Calculations on HfCl4 adsorbed on uncovered cubic TaN(100) in a distorted form (1.54 nm² cell) with r2SCAN+rVV10 (remark: not checked against measurements; the ideal slab's distortion is peculiar to this cell) yield a molecular adsorption energy (negative if bound) of -4.22 eV. With transition-state theory on r2SCAN+rVV10, we obtain for WOCl4 adsorbed on a full inhibitor layer of (dimethylamino)trimethylsilane (bound by SiMe3(NMe2) → SiC5H14N* + ½ H2; 2.0 per nm²), less one molecule per cell, on W(110) (clean surface) (1.48 nm² cell) (remark: not checked against measurements; with estimated vibrations) a Arrhenius activation energy of molecular desorption (400 °C) of 4.67 eV, a log10 of the prefactor of molecular desorption in s⁻¹ (400 °C) of 17.7, a log10 of the rate constant of molecular desorption in s⁻¹ (250 °C) of -27.3, a log10 of the rate constant of molecular desorption in s⁻¹ (400 °C) of -17.2 and a log10 of the rate constant of molecular desorption in s⁻¹ (550 °C) of -10.9. With r2SCAN+rVV10, we obtain for tris(cyclopentadienyl)lanthanum adsorbed on a full inhibitor layer of butanethiol (bound by BuSH + OH* → C4H9S* + H2O; 3.3 per nm²) on amorphous HfO2 with 6.7×10¹⁴ OH/cm² (1.19 nm² cell) (remark: one patch of a glass that a learned potential made) a shortest distance from the molecule's La to an inhibitor's S of 3.12 Å, a height of the precursor's La above the undisturbed layer's top heavy atom of -0.1 Å and a net Bader charge of the adsorbed molecule of -0.03 e. With transition-state theory on r2SCAN+rVV10, we obtain for the reaction [C4H9S]* + CoCp2 → C5H5* + [C4H9S]Co(C5H5) (CoCp2 = bis(cyclopentadienyl)cobalt) at a full inhibitor layer of butanethiol (bound by BuSH → C4H9S* + ½ H2; 5.7 per nm²) on Ru(0001) (clean surface) (1.57 nm² cell, gas at 10 Pa) (remark: not checked against measurements; from a constrained structure, not a true saddle; the final products' energy is unknown; with estimated vibrations) a log10 of the net rate per site in s⁻¹, ignoring competing reactions (150 °C) of -61.3, a log10 of the net rate per site in s⁻¹, ignoring competing reactions (250 °C) of -49.8 and a log10 of the net rate per site in s⁻¹, ignoring competing reactions (350 °C) of -41.9.